{"compound": "Ni2SnSb", "space_group": "P-6m2, #187", "system": "biaxially strained by +1.5% in the (11-20) plane", "method": "MS1", "density of states within about 0.2 eV of the Fermi level [states/eV per atom]": 0.481, "mean Fermi velocity [10⁵ m/s]": 6.705, "energy relative to the unstrained cell [meV/atom]": 4.384, "mean in-plane stress, positive in tension [GPa]": 2.661}
{"compound": "Lu4ZrAg5", "space_group": "P4/mmm", "method": "DFT-PBEsol", "density of states within about 0.2 eV of the Fermi level [states/eV per atom]": 0.775, "shear modulus (Hill average) [GPa]": 30.65, "Young's modulus (Hill average) [GPa]": 82.53, "elastic constant C11 [GPa]": 112.2, "elastic constant C12 [GPa]": 78.85, "elastic constant C13 [GPa]": 77.65}
{"compound": "Ti3Ru", "space_group": "Immm, #71", "method": "DFT-HSE06", "density of states within about 0.2 eV of the Fermi level [states/eV per atom]": 0.696, "mean Fermi velocity [10⁵ m/s]": 3.636}
{"compound": "omega-phase Ti", "system": "under +3.6% shear between [11-20] and [1-100]", "method": "r2SCAN+rVV10", "density of states within about 0.2 eV of the Fermi level [states/eV per atom]": 0.843, "mean Fermi velocity [10⁵ m/s]": 2.191}
{"compound": "Mg2Hf2Sc", "space_group": "I4/mmm", "method": "DFT (LDA)", "density of states within about 0.2 eV of the Fermi level [states/eV per atom]": 0.820}
{"compound": "RuCuZn2", "space_group": "Fm-3m, #225", "method": "DFT-r2SCAN", "density of states within about 0.2 eV of the Fermi level [states/eV per atom]": 0.284, "mean Fermi velocity [10⁵ m/s]": 6.458, "energy relative to the P4/mmm structure [meV/atom]": 86.74}
{"compound": "Zr4CdC2As", "space_group": "P-6m2, #187", "method": "DFT (LDA)", "density of states within about 0.2 eV of the Fermi level [states/eV per atom]": 0.634}
{"compound": "ScPo", "space_group": "P63/mmc", "method": "rev-vdW-DF2", "density of states within about 0.2 eV of the Fermi level [states/eV per atom]": 0.998}
{"compound": "NbPd2", "space_group": "Immm, #71", "system": "biaxially strained by +2.4% in the (001) plane", "method": "r2SCAN+SOC", "density of states within about 0.2 eV of the Fermi level [states/eV per atom]": 0.618, "mean Fermi velocity [10⁵ m/s]": 5.330, "energy relative to the unstrained cell [meV/atom]": 19.96, "mean in-plane stress, positive in tension [GPa]": 8.190}
{"compound": "HfZrTi2N4", "space_group": "R3m, #160", "system": "at 6 GPa", "method": "OFR2", "density of states within about 0.2 eV of the Fermi level [states/eV per atom]": 0.340}
{"compound": "Au6ZnGa", "space_group": "P-6m2, #187", "method": "DFT-PBEsol", "density of states within about 0.2 eV of the Fermi level [states/eV per atom]": 0.322}
{"compound": "CrMoO6", "space_group": "P4/mmm, #123", "method": "DFT (LDA)", "density of states within about 0.2 eV of the Fermi level [states/eV per atom]": 0.487}